First-principles data

compound	case	method	remark	desorption energy of the gaseous product [eV]
α-cristobalite SiO2(101) with 4.9 single silanols per nm²	reaction O-AlEt2* + H2O2 → O-AlEt(OOH)* + C2H6 (co-reactant's ligand exchange; following O-H* + AlEt3 → O-AlEt2* + C2H6; the grafted Al is bonded to one O and one OH of the surface), 1.63 nm² cell	RPBE//r2SCAN+rVV10	not checked against measurements; includes a rearrangement after desorption	-0.52
amorphous Si$_3$N$_4$ functionalized with NH$_2$ (4.3/nm²) and NH (4.3/nm²)	etch step (*N)2SiF2 + HF(g) + HF(g) → (*N)SiF3 + *NH + HF(g) (HF breaking the Si-N back bond, with a second HF as the proton's relay; once the site has reacted with 1 HF), Si center, neighbors before reaction F (1.59 Å), F (1.60 Å), N (1.71 Å) and N (1.73 Å), scission of the 1.71 Å bond, 1.16 nm² cell	HSE06-D3(BJ)//r2SCAN+rVV10	not checked against measurements; a better way to the gas may need less; its edge-sharing tetrahedra may be unusually reactive; one patch of a glass that a learned potential made; one site of one small amorphous model; the surface is metastable, as it has a lower form	0.42
GaN(0001) with three Cl for every four top Ga atoms	ligand transfer Cl* + HCOOH → HCOO* + HCl, which hands HCOO to a top Ga atom (originally bonded to 3 N and 2 Cl), 1.05 nm² slab cell	RPBE//r2SCAN+rVV10	not checked against measurements; includes a rearrangement after desorption; other bonds change too; the polar slab has an unscreened field; the product has a lower form	-0.91
hydroxylated (1-102) surface of α-Al$_2$O$_3$, with terminal and bridging OH at 4.1 and 4.1 nm⁻² respectively	etch step *Al + *OH + HCl(g) → *Al-Cl + H2O(g) (HCl turning OH into H2O), A$_{cell}$ = 1.22 nm²	r2SCAN+rVV10	not checked against measurements; a better way to the gas may need less	1.68